Computed values

| Compound | System | Functional | Remark | Quadrupole coupling constant C_Q of ¹¹⁵In [MHz] |
|---|---|---|---|---|
| am-InGaZnO₄ | In atom (bonded to 5 O and 1 H; to 6 O without the defect; 2.16 Å from the defect) at an O vacancy holding one H (charge +1; as H on metal; the missing O was bonded to 1 In, 1 Ga and 1 Zn; nearest metals Zn at 1.9 Å, Ga at 2.0 Å, In at 2.2 Å, Ga at 2.6 Å and Ga at 2.9 Å) | LAK on r2SCAN geometries | such values missed their lab check, which had only other elements; a learned potential made the glass | 298 |